First-principles data

Within HSE06 hybrid DFT, ZnLa4Se3 in I4/mmm, tetragonal is found to have a computed band gap of 0.00 eV.

The (10-1) surface of Hf6C5N in C2/m was studied in r2SCAN meta-GGA, where its work function equals 3.55 eV.

a SnLiN(10-10) slab in P63mc, hexagonal was studied in r2SCAN+rVV10, where its surface energy equals 0.83 J/m².

Within a hydrogen-like model (on r2SCAN+rVV10's band mass), As on Ge's site in GeAs4Se7 in P-3m1 (remark: a hydrogen-like estimate) is found to have a defect's donor level, below the conduction-band bottom of 0.00 eV and a defect's deepest level, from the nearer band edge of 0.00 eV.